optB88-vdW//rev-vdW-DF2 run on elementary step WBr5* → WBr4* + Br* on the Si termination of tetragonal WSi2(112) at 5.6 nm⁻² I precoverage, surface cell area 1.24 nm² (remark: the same calculation in rev-vdW-DF2 missed its lab check on clean surfaces' barriers; the surface itself rearranges; the layer has a lower arrangement that the search missed; the layer rearranges into a higher form than its reference, and a lower one may exist; may include a further rebuilding of the surface) finished: activation barrier from the adsorbed reactant = 0.46 eV
RPBE//rev-vdW-DF2 run on the reaction CH3CH2CH2* → CH3CHCH2* + H* on Co/Si-terminated CoSi2(110) finished: activation barrier from the adsorbed reactant = 0.78 eV
r²SCAN+rVV10//rev-vdW-DF2 run on the reaction Ir(chd)* → Ir(cyclo[CH2CHCHCHCHCH])* + H* on Ir(211), chd: 1,3-cyclohexadiene (remark: the same calculation in rev-vdW-DF2 missed its lab check; the barrier may be far too high, as the path may not begin at the reactant's lowest pose) finished: activation barrier from the adsorbed reactant = 0.31 eV
optB88-vdW//rev-vdW-DF2 run on reaction HCOOH* → HCO* + OH* on Ru(0001) precovered with 1.9 (MeCp) per nm², slab area 1.59 × 10⁻¹⁴ cm² per cell (remark: the same calculation in rev-vdW-DF2 missed its lab check on clean surfaces' barriers) finished: activation barrier from the adsorbed reactant = 0.28 eV
rev-vdW-DF2 run on reaction Sc(acac)3* → Sc(acac)2* + acac* on Al/Sc-terminated Al3Sc(111) precovered with 1.5 acac per nm², 2.03 nm² cell, acac: acetylacetonate (remark: this method missed its lab check on clean surfaces' barriers; the saddle has no imaginary mode on a rigid slab; DFT didn't follow the whole path) finished: activation barrier from the adsorbed reactant = 1.00 eV, energy of the transition state relative to the gas-phase reactant = -1.43 eV, energy of the transition state less that on the clean surface, both relative to the gas = 0.95 eV
rev-vdW-DF2 run on the reaction Si2H6* → SiH3SiH2* + H* on Ru/Si-terminated CsCl-type RuSi(110) precovered with 3.1 PF3 per nm², 0.97 nm² cell (remark: this method missed its lab check on clean surfaces' barriers; an adsorbate has partly split; it may split as it lands) finished: activation barrier from the adsorbed reactant = 0.80 eV
RPBE//rev-vdW-DF2 run on SiBr2I2_ads → SiBrI2_ads + Br_ads on silicon-terminated Mo5Si3(110) (remark: a much lower path may exist; DFT didn't follow the whole path) finished: activation barrier from the adsorbed reactant = 1.08 eV, energy of the transition state relative to the gas-phase reactant = 0.46 eV
optB88-vdW//rev-vdW-DF2 run on surface reaction CO2* → CO* + O* over θ-CuAl2(101) (Al/Cu termination) (remark: the same calculation in rev-vdW-DF2 missed its lab check; the surface itself rearranges) finished: activation barrier from the adsorbed reactant = 0.64 eV, energy of the transition state relative to the gas-phase reactant = -0.19 eV
RPBE//rev-vdW-DF2 run on decomposition of adsorbed (CH3)2NNH2 to adsorbed N(CH3)2 and adsorbed NH2 on Mo(110) with 10.7 preadsorbed F atoms per nm², slab area 1.12 × 10⁻¹⁴ cm² per cell (remark: the layer rearranges into a higher form than its reference, and a lower one may exist; the layer has a lower arrangement that the search missed) finished: activation barrier from the adsorbed reactant = 0.67 eV
RPBE//rev-vdW-DF2 run on AlH2(acac)(ads) → AlH2(ads) + acac(ads) on Co(0001), acac: acetylacetonate (remark: the path may rise further; only an estimate, as no saddle converged; a reactant or product has no intact minimum; the reactant is unbound in this method, so this means little) finished: activation barrier from the adsorbed reactant = 1.01 eV
r²SCAN+rVV10//rev-vdW-DF2 run on the reaction CH3CHC* → CH2CHC* + H* on Pt(111) (remark: the same calculation in rev-vdW-DF2 missed its lab check) finished: activation barrier from the adsorbed reactant = 1.03 eV
RPBE//rev-vdW-DF2 run on reaction HCOOH* → HCO* + OH* on Rh(211) precovered with 1.7 hfac per nm², 1.78 nm² cell, hfac: hexafluoroacetylacetonate (remark: the layer has a lower arrangement that the search missed; the search may have missed a lower arrangement of the layer) finished: activation barrier from the adsorbed reactant = 0.99 eV, reverse activation barrier from the separately adsorbed products = 1.48 eV
optB88-vdW//rev-vdW-DF2 run on the reaction TiF4* → TiF3* + F* on Al-terminated γ-TiAl(110) precovered with 3.7 CH3CH(CH2)CH3 per nm², 1.37 nm² cell (remark: the same calculation in rev-vdW-DF2 missed its lab check on clean surfaces' barriers; the surface itself rearranges; may include a further rebuilding of the surface) finished: activation barrier from the adsorbed reactant = 0.86 eV, energy of the transition state less that on the clean surface, both relative to the gas = 0.40 eV
RPBE//rev-vdW-DF2 run on CH3CH(CH3)NC(CH3)NC(CH3)CH3_ads → CH3CH(CH2)NC(CH3)NC(CH3)CH3_ads + H_ads on aluminum-terminated NiAl(100) finished: activation barrier from the adsorbed reactant = 1.39 eV, energy of the transition state relative to the gas-phase reactant = -0.38 eV
optB88-vdW//rev-vdW-DF2 run on the reaction HfCp(NH)Cl2* → HfCpCl2* + NH* on Hf/N-terminated HfN(100) (remark: the same calculation in rev-vdW-DF2 missed its lab check) finished: activation barrier from the adsorbed reactant = 1.55 eV
optB88-vdW//rev-vdW-DF2 run on reaction Ti(NH3)CpCl* → Ti(NH3)(Cp)* + Cl* on N/Ti-terminated TiN(100) (remark: the same calculation in rev-vdW-DF2 missed its lab check; the top lies below the separated reactants or products) finished: activation barrier from the adsorbed reactant = 0.71 eV